| Formula | Space group | Theory | Unit-cell edge length a [Å] | Lattice parameter c [Å] | expt. |
|---|---|---|---|---|---|
| RbErO2 | R-3m, #166 | PBEsol | 3.442 | 19.23 | a = 3.45, c = 19.4 Å (α-NaFeO2 type) |